## monoclinic Sn₄CuAu₂ (C2/m), at 1 GPa
DFT (PBEsol) results
volume: 22 Å^3/atom

## triclinic IBr₃ (P1̄)
PET-MAD-S 1.6 (machine-learned potential) results
remark: doubtful: it includes the strain energy of another functional's geometry
formation energy per atom: -0.2 eV/atom